Computed values

r2SCAN+rVV10 gives an adsorbed Si monomer on the clean (0001) surface of beta-Si3N4 (remark: the surface is metastable, as it has a lower form) a distance to the nearest N atom (at the easiest hop's saddle) of 1.77 Å, a height above the clean surface's outermost atom (at the easiest hop's saddle) of 0.60 Å, a Bader charge (at the easiest hop's saddle) of 1.24 e and a magnitude of its Hirshfeld spin moment (at the easiest hop's saddle) of 0.22 μB.